First-principles data

With DD-r2SCANH with spin-orbit coupling, we obtain for ZnPt(CN)4 (P-42m) a DD-r2SCANH minimum direct gap minus fundamental gap of 0.06 eV. With DD-r2SCANH with spin-orbit coupling, we obtain for Sr2HfSnO6 (P21/m) a DD-r2SCANH minimum direct gap minus fundamental gap of 0.06 eV. Calculations on CsAu2PS4 (I222) with DD-r2SCANH with spin-orbit coupling yield a DD-r2SCANH minimum direct gap minus fundamental gap of 0.08 eV. Calculations on Li2CdSe2 (R3m) with DD-r2SCANH with spin-orbit coupling yield a DD-r2SCANH minimum direct gap minus fundamental gap of 0.00 eV. With DD-r2SCANH with spin-orbit coupling, we obtain for LiZnAs (P63mc) a DD-r2SCANH minimum direct gap minus fundamental gap of 0.02 eV. With DD-r2SCANH with spin-orbit coupling, we obtain for LaCd2SbO6 (R3) a DD-r2SCANH minimum direct gap minus fundamental gap of 0.08 eV. With DD-r2SCANH with spin-orbit coupling, we obtain for BaI2 (Fm-3m) a DD-r2SCANH minimum direct gap minus fundamental gap of 0.00 eV. With DD-r2SCANH with spin-orbit coupling, we obtain for NaLaSe2 (R-3m) a DD-r2SCANH minimum direct gap minus fundamental gap of 0.57 eV. Calculations on Cs2LiVO4 (Cmc21) with DD-r2SCANH with spin-orbit coupling yield a DD-r2SCANH minimum direct gap minus fundamental gap of 0.07 eV. Calculations on Li2HfWO6 (R3) with DD-r2SCANH with spin-orbit coupling yield a DD-r2SCANH minimum direct gap minus fundamental gap of 0.07 eV. With DD-r2SCANH with spin-orbit coupling, we obtain for AgWO3(OH)·H2O (P21) a DD-r2SCANH minimum direct gap minus fundamental gap of 0.00 eV. Calculations on Sr3TeO4Br2 (Amm2) with DD-r2SCANH with spin-orbit coupling yield a DD-r2SCANH minimum direct gap minus fundamental gap of 0.48 eV.